Calculated properties

tetragonal CaMnNiP2 [I-4m2, No. 119], (100) face, 3.8 Å film by LDA → net moment 0.47 μB/atom
tetragonal tribarium silicate (Ba3SiO5) [I4/mcm, No. 140], Li_Si defect, 1 in 4 by WC → net spin moment of the cell 3 μB, largest spin moment on one atom 0.458 μB
orthorhombic Co4Pt3Ni [Immm, No. 71], (010) face, 7.5 Å film by r²SCAN → density of states within about 0.2 eV of the Fermi level 0.898 states/eV per atom, spin polarisation near the Fermi level -69.51 %, largest spin moment on one atom 2.196 μB
monoclinic Pd4Pt4Zn3 [Cm, No. 8] by PET-OMAD-S (machine-learned potential) → shear modulus (Hill average) 52.61 GPa, Young's modulus (Hill average) 144.7 GPa, highest zone-centre vibration of the computed cell 210.8 cm⁻¹, energy of mixing from Pd8Zn3 and Pt8Zn3 in the C2/m structure -9.722 meV/atom, Poisson's ratio (Hill average) 0.375, longitudinal speed of sound in a polycrystal 4.228 km/s
monoclinic MnFeCo3PtNi2 [P2/m, No. 10] by r²SCAN → density of states within about 0.4 eV of the Fermi level 0.684 states/eV per atom, spin polarisation near the Fermi level -55.13 %, shear modulus (Hill average) 76.96 GPa, Young's modulus (Hill average) 204.0 GPa, largest spin moment on one atom 3.667 μB, energy of mixing from Fe2Co3PtNi2 and Mn2Co3PtNi2 in the Cmmm structure -6.213 meV/atom
magnesium diboride (MgB2), (10-11) thin film, about 11 Å thick by HSE06 → density of states within about 0.2 eV of the Fermi level 0.192 states/eV per atom
tetragonal PdAu6 [P4/mmm, No. 123] by WC → density of states within about 0.4 eV of the Fermi level 0.289 states/eV per atom
rhombohedral Ag2RhCl6 [R-3, No. 148], neutral v_Cl defect, 36-atom cell, from the pure elements by MACE-MPA-0 (machine-learned potential) (remark: doubtful: it includes the strain energy of another functional's geometry) → defect formation energy 1.32 eV
monoclinic Bi4Sb2Se9 [C2/m, No. 12] by N12 → calculated band gap 0.43 eV
rhombohedral BaReF6 [R-3m, No. 166] by r²SCAN → largest spin moment on one atom 1.768 μB
monoclinic HfTiSe4 [P2/m, No. 10] by r2SCAN+D3(BJ) → lattice constant a 6.112 Å, lattice constant b 3.653 Å, lattice constant c 6.328 Å
Ta3Mo [P21/m] by LDA (remark: doubtful: it includes the strain energy of another functional's geometry) → energy of formation -0.09 eV/atom